{"formula": "As2Se3", "sg": "C2/m", "case": "Pb on As's site, on the 4i site with 3 Se neighbours at a mean 2.47 Å", "xc": "r2SCAN+rVV10", "shortest Pb–Se separation, defect charge -1 [Å]": 2.83, "displacement of Pb from the lattice site in charge state -1 [Å]": 0.47}